Crystal & Space group & Theory & Result \\
\hline
MnRh$_{4}$Ga$_{5}$ & P4/mmm & r2SCAN & mean Bader charge (Mn) 0.30 e; mean Bader charge (Rh) -0.68 e; mean Bader charge (Ga) 0.48 e \\
Ca$_{3}$C$_{3}$Te & P$\bar{6}$m2 & r2SCAN & mean Bader charge (Ca) 1.47 e; mean Bader charge (C) -0.99 e; mean Bader charge (Te) -1.43 e \\
CeEu2Si4 & Immm & r2SCAN & net magnetic moment 1.94 μB/atom \\
RbAgBiCl$_{6}$ & C2 & r²SCAN+rVV10 & formation energy -1.24 eV/atom \\
GdTa$_{4}$O$_{12}$ & Pm & r2SCAN & field gradient Vzz (Gd) 10.7 ×10²¹ V/m²; field gradient's asymmetry (Gd) 0.07; quadrupole coupling size (Gd) 328 MHz; highest NQR line (Gd) 164 MHz \\
Co3V(PO4)4 & Pm & r²SCAN+U & elastic constant (C46) -4.0 GPa \\
Ba$_{2}$HgNpS$_{6}$ & P2$_{1}$/c & r²SCAN+rVV10 & field gradient Vzz (Ba) -4.94 ×10²¹ V/m²; field gradient's asymmetry (Ba) 0.52; quadrupole coupling size (Ba) 28.2 MHz; highest NQR line (Ba) 14.7 MHz \\
Na$_{2}$PaUO$_{6}$ & P2$_{1}$/c & r2SCAN & site moments (U) 0.90 μB \\
TiSnO$_{3}$ & I4/m & r²SCAN+rVV10 & distance to the next valence band 1.04 eV \\
BaRu$_{3}$O$_{9}$ & P2$_{1}$/m & r2SCAN & largest spin moment within a sphere 0.98 μB; best other order less best altermagnet -25 meV per magnetic atom \\
BaSc2Sn2O & P4/mmm & r2SCAN & permittivity at 633 nm (ε1) 5.6; permittivity at 633 nm (ε2) 12 \\
Cs$_{3}$Cd$_{2}$Br$_{3}$Cl$_{4}$ & Immm & r²SCAN+rVV10 & formation energy -1.78 eV/atom \\
Li3TaO4 & Pmn21 & r2SCAN & mean Bader charge (Li) 0.90 e; mean Bader charge (Ta) 2.80 e; mean Bader charge (O) -1.37 e \\
AgMnTaS4 & Imma & r2SCAN & field gradient Vzz (Ta) 9.09 ×10²¹ V/m²; field gradient's asymmetry (Ta) 0.69; quadrupole coupling size (Ta) 697 MHz; highest NQR line (Ta) 142 MHz \\
C$_{14}$H$_{10}$CuN$_{6}$O$_{4}$ & Cc & r²SCAN+rVV10 shifted to the HSE06 gap & refractive index at 589 nm (at 15° from a) 1.66; refractive index at 589 nm (along b) 1.68; refractive index at 589 nm (at 34° from c) 1.77 \\
KCaAsCl$_{6}$ & P312 & r²SCAN+rVV10 & mean Bader basin volume (K) 21.7 Å³; mean Bader basin volume (Ca) 13.1 Å³; mean Bader basin volume (As) 14.0 Å³; mean Bader basin volume (Cl) 34.5 Å³ \\
Ca$_{3}$MgO$_{4}$ & P4/mmm & r2SCAN & electron density of states mass 1.1 m_e; effective density of conduction states at 300 K 2.8e+19 per cm³; distance to the next conduction band 0.35 eV; hole mass 1.6 m_e; hole density of states mass 3.2 m_e; effective density of valence states at 300 K 1.4e+20 per cm³ \\
Tl2AgBrCl2 & Cmcm & r²SCAN+rVV10 & field gradient Vzz (Tl) -9.26 ×10²¹ V/m²; field gradient's asymmetry (Tl) 0.69; field gradient Vzz (Ag) -5.50 ×10²¹ V/m²; field gradient's asymmetry (Ag) 0.31; field gradient Vzz (Br) 14.0 ×10²¹ V/m²; field gradient's asymmetry (Br) 0.78 \\
Ni$_{2}$SnTe & P$\bar{6}$m2 & r2SCAN & states at Fermi level with spin-orbit coupling 0.43 per eV per atom \\
Rb2Ba(CO3)2 & R-3m & r2SCAN & distance to the next valence band 0.00 eV \\
LiAc$_{3}$Ti$_{2}$O$_{9}$ & P$\bar{3}$m1 & r²SCAN shifted to the HSE06 gap & refractive index at long wavelengths 2.16; electronic permittivity 4.66; refractive index at 589 nm 2.21; birefringence at long wavelengths 0.016; birefringence at 589 nm 0.018; Abbe number 33 \\
ScRh$_{6}$Ga$_{5}$ & Cmmm & r2SCAN & electrons per atom (filled shells, Sc 3d) 1.8; band centre from the Fermi level (filled shells, Sc 3d) -3.42 eV; electrons per atom (filled shells, Rh 4d) 8.4; band centre from the Fermi level (filled shells, Rh 4d) -3.24 eV; electrons per atom (filled shells, Ga 4s) 1.0; band centre from the Fermi level (filled shells, Ga 4s) -8.14 eV \\
Cs2BaP2O6 & R-3m & r²SCAN shifted to the HSE06 gap & onset of direct absorption at 1 per μm 6.56 eV; calculated onset above band gap 0.52 eV; onset of direct absorption at 10 per μm 6.91 eV; direct absorption at 589 nm 0.00 per μm; efficiency of an ideal solar cell 0.5 μm thick by direct absorption 0.0 % \\
Sc$_{3}$Fe & Pnma & r2SCAN & field gradient Vzz (Fe) -3.14 ×10²¹ V/m²; field gradient's asymmetry (Fe) 0.98 \\